DFT results

[r2SCAN] LiMoS2 (#2): electron mass 4° off the [1−1−1] direction = 0.61 m₀, electron mass 16° off the [11−1] direction = 1.6 m₀, electron mass 18° off the [1−11] direction = 4.5 m₀
[r2SCAN] PbCdS2 (R-3m): in-plane (ab) electron effective mass = 0.28 m₀, electron m* (∥ c) = 0.20 m₀
[r2SCAN+U+rVV10] CsMn2PdBr8 (P-1): electron mass 5° off the [111] direction = 0.89 m₀, conduction-band effective mass at 22° to the b direction = 3.8 m₀, electron mass 29° off the [10−1] direction = 33 m₀
[r2SCAN+U] Ce2Ta2O7Cl2 (#12): me* along b = 1.1 m₀, electron mass 2° off the c-axis = 9.6 m₀, CB effective mass me* at 2° from the a* direction = 22 m₀
[r2SCAN+rVV10] Mg3SnTe4 (P2/c): electron mass 3° off the [10−1] direction = 0.18 m₀, me* along b = 0.38 m₀, electron mass 3° off the [101] direction = 0.43 m₀
[r2SCAN+rVV10] MnONH (#160): in-plane (ab) electron effective mass = 1.3 m₀, electron m* (∥ c) = 14 m₀
[r2SCAN+rVV10] RaSrS2 (#166): in-plane (ab) electron effective mass = 0.44 m₀, electron m* (∥ c) = 0.45 m₀
[r2SCAN+rVV10] Ba2ZnNpS5 (#36): electron m* (∥ a) = 5.6 m₀
[r2SCAN+rVV10] Na2LaCeSe4 (#10): electron mass 5° off the a-axis = 6.6 m₀, me* along b = 7.0 m₀, electron effective mass at 5° from the normal to the ab plane = 8.2 m₀
[r2SCAN+rVV10] CsZnPuTe3 (#63): electron m* (∥ c) = 1.9 m₀, electron m* (∥ a) = 6.7 m₀
[r2SCAN+rVV10] YI3 (R-3): in-plane (ab) electron effective mass = 1.1 m₀, electron m* (∥ c) = 28 m₀
[r2SCAN+rVV10] MgAl2Se4 (#121): in-plane (ab) electron effective mass = 0.23 m₀, electron m* (∥ c) = 0.26 m₀
[r2SCAN] Ba2ZnF8 (#12): electron mass 14° off the c-axis = 9.8 m₀, CB effective mass me* at 14° from the a* direction = 26 m₀
[r2SCAN+U] AcWO4 (#15): electron mass 5° off the c-axis = 0.86 m₀, CB effective mass me* at 5° from the a* direction = 2.0 m₀, me* along b = 2.6 m₀
[r2SCAN] NaLaNb2O7 (I-4m2): in-plane (ab) electron effective mass = 0.38 m₀
[r2SCAN] K2EuWO4(PO4) (#73): electron m* (∥ a) = 26 m₀, me* along b = 44 m₀
[r2SCAN+rVV10] La2OSe2 (#36): electron m* (∥ a) = 0.46 m₀, me* along b = 0.83 m₀, electron m* (∥ c) = 0.84 m₀
[r2SCAN+rVV10] C2H2BrN3Zn (#14): electron mass 19° off the [101] direction = 2.5 m₀, me* along b = 3.8 m₀, electron mass 8° off the [10−1] direction = 8.2 m₀
[r2SCAN+rVV10] Ba2SrIn2As4 (#12): me* along b = 0.13 m₀, electron effective mass at 17° from the normal to the ab plane = 0.50 m₀, electron mass 17° off the a-axis = 1.4 m₀
[r2SCAN+rVV10] C15H17AgN2O2S (P-1): CB effective mass me* at 11° from the a* direction = 3.9 m₀, conduction-band effective mass at 7° to the b direction = 20 m₀
[r2SCAN+U] Bi2CoGaO6 (#8): electron effective mass at 6° from the normal to the ab plane = 1.2 m₀, me* along b = 1.4 m₀, electron mass 6° off the a-axis = 2.3 m₀
[r2SCAN+rVV10] Rb2TlSb (P21/m): electron mass 16° off the a-axis = 0.48 m₀, me* along b = 0.58 m₀, electron effective mass at 16° from the normal to the ab plane = 1.3 m₀
[r2SCAN+U] dichromium pentafluoride (#15): CB effective mass me* at 25° from the a* direction = 0.68 m₀, me* along b = 43 m₀
[r2SCAN+rVV10] Tl3CuO2 (Pnnm): electron m* (∥ c) = 0.26 m₀, electron m* (∥ a) = 0.31 m₀, me* along b = 0.68 m₀
[r2SCAN+U] CaVF5 (#15): me* along b = 22 m₀, electron m* (∥ a) = 23 m₀
[r2SCAN] TeSe2O6 (#14): me* along b = 0.27 m₀, CB effective mass me* at 20° from the a* direction = 0.39 m₀, electron mass 20° off the c-axis = 1.2 m₀
[r2SCAN+rVV10] Rb2In2Sb2O (#12): me* along b = 0.12 m₀, electron mass 14° off the [101] direction = 0.61 m₀, electron mass 17° off the [10−1] direction = 1.0 m₀
[r2SCAN+rVV10] Cs2CdZnP2 (#72): electron m* (∥ c) = 0.20 m₀, electron m* (∥ a) = 0.20 m₀, me* along b = 1.4 m₀
[r2SCAN+rVV10] TlAgCuBr3 (P21/m): me* along b = 0.36 m₀, electron mass 3° off the [101] direction = 0.37 m₀, electron mass 5° off the [10−1] direction = 0.91 m₀
[r2SCAN+U+rVV10] HgFeO3 (#11): me* along b = 0.19 m₀, electron mass 3° off the a-axis = 0.94 m₀, electron effective mass at 3° from the normal to the ab plane = 8.1 m₀
[r2SCAN] Cr2VS4 (#12): me* along b = 1.2 m₀, electron mass 28° off the [101] direction = 1.5 m₀, electron mass 15° off the [10−1] direction = 4.2 m₀
[r2SCAN] In2USnO8 (#65): me* along b = 19 m₀, electron m* (∥ a) = 38 m₀